{"formula": "rhombohedral VNbC2", "sg": "R-3m", "xc": "r2SCAN meta-GGA", "density of states within about 0.2 eV of the Fermi energy [states/eV per atom]": 0.426, "average electron speed at the Fermi level [10⁵ m/s]": 4.901, "polarization-averaged intraband plasma energy [eV]": 5.382, "unscreened plasma energy in the basal plane [eV]": 5.590, "intraband plasma frequency ω_p (E ∥ c) [eV]": 4.940, "orientation-averaged ρλ product [10⁻¹⁶ Ω m²]": 9.317}
{"formula": "cubic HfIn3N4", "sg": "Pm-3m", "case": "+1.6% biaxial strain in the (110) plane, other dimensions held", "xc": "HSE06 hybrid DFT", "density of states within about 0.2 eV of the Fermi energy [states/eV per atom]": 0.246, "ΔE vs. the undeformed cell [meV/atom]": 7.651, "average in-plane stress (σ_xx + σ_yy)/2 (tensile > 0) [GPa]": 5.879}
{"formula": "HfNiCu", "sg": "I4mm", "xc": "HSE06 hybrid DFT", "remark": "doubtful: the k-mesh, or the interpolation on it, may be too coarse", "density of states within about 0.2 eV of the Fermi energy [states/eV per atom]": 0.290, "average electron speed at the Fermi level [10⁵ m/s]": 6.294}
{"formula": "trigonal Sn3SSe3Te2", "sg": "P3m1", "xc": "DFT-LDA", "density of states within about 0.2 eV of the Fermi energy [states/eV per atom]": 0.332}
{"formula": "MgNi3S4", "sg": "P-43m", "case": "+4.5% shear strain between [001] and [110]", "xc": "DFT-LDA", "density of states within about 0.2 eV of the Fermi energy [states/eV per atom]": 0.800, "ΔE vs. the undeformed cell [meV/atom]": 2.412, "σ_shear [GPa]": 1.071}
{"formula": "Ta", "sg": "Im-3m", "case": "+4.5% shear strain between [110] and [001]", "xc": "mBEEF", "density of states within about 0.2 eV of the Fermi energy [states/eV per atom]": 1.332, "average electron speed at the Fermi level [10⁵ m/s]": 6.132, "σ_shear [GPa]": 2.933}
{"formula": "BaGe2", "sg": "P-3m1", "xc": "r2SCAN meta-GGA", "density of states within about 0.2 eV of the Fermi energy [states/eV per atom]": 0.095}
{"formula": "trigonal CoNiCuAl2", "sg": "P3m1", "case": "+1.5% shear strain between [0001] and [1-100]", "xc": "r2SCAN meta-GGA", "density of states within about 0.2 eV of the Fermi energy [states/eV per atom]": 0.541, "ΔE vs. the undeformed cell [meV/atom]": 0.466, "σ_shear [GPa]": 0.770}
{"formula": "D022 VAl3", "sg": "I4/mmm", "case": "-0.5% biaxial strain in the (110) plane", "xc": "HSE06 hybrid DFT", "density of states within about 0.2 eV of the Fermi energy [states/eV per atom]": 0.141, "ΔE vs. the undeformed cell [meV/atom]": 0.784, "average in-plane stress (σ_xx + σ_yy)/2 (tensile > 0) [GPa]": -1.764}
{"formula": "tetragonal LaCu2Zn2", "sg": "I4/mmm", "case": "+3% biaxial strain in the (110) plane", "xc": "DFT-LDA", "density of states within about 0.2 eV of the Fermi energy [states/eV per atom]": 0.617}
{"formula": "orthorhombic Mo4C3", "sg": "Cmmm", "xc": "r²SCAN+SOC", "density of states within about 0.2 eV of the Fermi energy [states/eV per atom]": 0.406}
{"formula": "trigonal YAu2AgGa2", "sg": "P-3m1", "xc": "r2SCAN meta-GGA", "density of states within about 0.2 eV of the Fermi energy [states/eV per atom]": 0.441, "polarization-averaged intraband plasma energy [eV]": 6.012, "unscreened plasma energy in the basal plane [eV]": 6.186, "intraband plasma frequency ω_p (E ∥ c) [eV]": 5.646, "orientation-averaged ρλ product [10⁻¹⁶ Ω m²]": 11.05, "(ρλ)_ab [10⁻¹⁶ Ω m²]": 10.69}
{"formula": "orthorhombic Pd5Mn", "sg": "Cmmm", "xc": "DFT-LDA", "density of states within about 0.2 eV of the Fermi energy [states/eV per atom]": 1.274, "spin polarization P close to the Fermi level [%]": 20.05, "maximum local spin moment [μ_B]": 3.816}
{"formula": "orthorhombic ZrAu2In", "sg": "Pmmm", "case": "on the lattice of ZrIr2In", "xc": "HISS", "density of states within about 0.2 eV of the Fermi energy [states/eV per atom]": 0.394, "average electron speed at the Fermi level [10⁵ m/s]": 7.059}
{"formula": "orthorhombic NbAuLi", "sg": "Cmme", "case": "at 9 GPa", "xc": "SG4", "density of states within about 0.2 eV of the Fermi energy [states/eV per atom]": 0.506}
{"formula": "rhombohedral NiAuIn2", "sg": "R3m", "case": "on the lattice of NiAuAg2", "xc": "AM05", "remark": "doubtful", "density of states within about 0.2 eV of the Fermi energy [states/eV per atom]": 0.524, "average electron speed at the Fermi level [10⁵ m/s]": 5.284}
{"formula": "orthorhombic HfZrCo2Zn", "sg": "Imm2", "case": "+2.25% uniaxial strain along [010], other dimensions held", "xc": "r2SCAN meta-GGA", "density of states within about 0.2 eV of the Fermi energy [states/eV per atom]": 0.847, "ΔE vs. the undeformed cell [meV/atom]": 6.330, "σ_uniaxial (tensile > 0) [GPa]": 5.702}
{"formula": "Au4CuGa", "sg": "Cmmm", "xc": "DFT-LDA", "density of states within about 0.2 eV of the Fermi energy [states/eV per atom]": 0.336}
{"formula": "rhombohedral Ti3N", "sg": "R-3c", "xc": "r²SCAN+SOC", "density of states within about 0.2 eV of the Fermi energy [states/eV per atom]": 0.723}
{"formula": "tetragonal Hf5AlN4", "sg": "I4/m", "case": "at 6 GPa", "xc": "r2SCAN meta-GGA", "density of states within about 0.2 eV of the Fermi energy [states/eV per atom]": 0.291}
{"formula": "tetragonal HfTiNbGe", "sg": "P4mm", "case": "on the lattice of HfTiNbSn", "xc": "WC", "density of states within about 0.2 eV of the Fermi energy [states/eV per atom]": 0.840, "average electron speed at the Fermi level [10⁵ m/s]": 3.049}
{"formula": "fluorite-type PtSn2", "sg": "Fm-3m", "xc": "rev-vdW-DF2", "density of states within about 0.2 eV of the Fermi energy [states/eV per atom]": 0.380, "average electron speed at the Fermi level [10⁵ m/s]": 8.674}
{"formula": "famatinite-type Cu3AsSe4", "case": "+0.8% uniaxial strain along [001]", "xc": "PBEsol+SOC", "density of states within about 0.2 eV of the Fermi energy [states/eV per atom]": 0.309}
{"formula": "tetragonal HfIn2Sn", "sg": "I-4m2", "xc": "OFR2", "density of states within about 0.2 eV of the Fermi energy [states/eV per atom]": 0.359, "average electron speed at the Fermi level [10⁵ m/s]": 5.768}
{"formula": "Nb5Pt3", "sg": "Cmmm", "xc": "HSE06 hybrid DFT", "density of states within about 0.2 eV of the Fermi energy [states/eV per atom]": 0.582}
{"formula": "cubic Ni7Ge", "sg": "Fm-3m", "xc": "DFT (PBEsol)", "density of states within about 0.2 eV of the Fermi energy [states/eV per atom]": 1.301, "spin polarization P close to the Fermi level [%]": -62.99, "maximum local spin moment [μ_B]": 0.554}
{"formula": "WC-type MoN", "sg": "P-6m2", "xc": "r2SCAN meta-GGA", "density of states within about 0.2 eV of the Fermi energy [states/eV per atom]": 0.533, "average electron speed at the Fermi level [10⁵ m/s]": 6.453}
{"formula": "cubic PdAl", "sg": "Pm-3m", "case": "on the lattice of PdCu", "xc": "DFT-LDA", "density of states within about 0.2 eV of the Fermi energy [states/eV per atom]": 0.293, "average electron speed at the Fermi level [10⁵ m/s]": 10.76}
{"formula": "monoclinic Y3LuCo4", "sg": "Cm", "case": "at 2.5 GPa", "xc": "r²SCAN-L", "density of states within about 0.2 eV of the Fermi energy [states/eV per atom]": 0.963}
{"formula": "1T-PdSe2", "sg": "P-3m1", "case": "at 10 GPa", "xc": "rev-vdW-DF2", "density of states within about 0.2 eV of the Fermi energy [states/eV per atom]": 0.428, "average electron speed at the Fermi level [10⁵ m/s]": 5.930}
{"formula": "orthorhombic MoCoRh5Ga", "sg": "Pmmm", "xc": "PBEsol+SOC", "density of states within about 0.2 eV of the Fermi energy [states/eV per atom]": 0.795}
{"formula": "orthorhombic Ag3Bi", "sg": "Pmmn", "case": "on the lattice of Ag3Sb", "xc": "HSE06 hybrid DFT", "density of states within about 0.2 eV of the Fermi energy [states/eV per atom]": 0.212}